{"compound": "BaAgCu2", "space_group": "R-3m", "method": "r2SCAN", "energy of formation [eV/atom]": 0.0}
{"compound": "RbK₂Cu₃P₂", "space_group": "R3̄m", "method": "LDA", "remark": "doubtful: it includes the strain energy of another functional's geometry", "energy of formation [eV/atom]": -0.3}
{"compound": "MoIr3Co2", "space_group": "C2/m", "method": "MACE-MPA-0 (machine-learned potential)", "energy of formation [eV/atom]": 0.0}
{"compound": "Ti₃MoCoAl₅", "space_group": "P4mm", "method": "PET-OMat-S (machine-learned potential)", "energy of formation [eV/atom]": -0.4}
{"compound": "ScAuAg", "space_group": "P4/mmm", "method": "HSE06", "remark": "doubtful: it includes the strain energy of another functional's geometry", "energy of formation [eV/atom]": -0.6}
{"compound": "Mg3Hg2Zn3S8", "space_group": "P3m1", "method": "HSE06", "energy of formation [eV/atom]": -1.0}
{"compound": "Sc2BiSe", "space_group": "R3m", "method": "PBEsol", "energy of formation [eV/atom]": -1.1}
{"compound": "Ta₂PdSi₂", "space_group": "P4/mbm", "method": "BEEF-vdW", "energy of formation [eV/atom]": -0.4}